First-principles data

formula & system & functional & remark & ΔEB(Ru 3d5/2) relative to the substrate line [eV] \\
\hline
clean RuAl(110) slab & surface Ru atom (bonded to 6 Al and 4 Ru, and to Cl of the adsorbate; 0.1 Å above the adsorbate-free surface's top heavy atom; one of 3 alike) beside reacted GaCl3 (split into ClGa (on Ru) and 2 × Cl (on Al and Ru)), adsorbed at a surface density of 1.00 × 10¹⁴ per cm² & PBEsol ΔSCF on r²SCAN+rVV10 geometries & its lab check passed, but had no case like this; other products may be lower & -0.01 \\